Computed values

Formula  Space group  System  Method  First structural phase transition temperature (change in average-structure symmetry, MD with a universal MLIP) [K]
Cs3Cr2F12  R3m  temperature: 800  PET-OMat, by heating in classical dynamics  75
TaO(PO4)  P4/n  temperature: 1200  PET-MAD, by heating in classical dynamics  188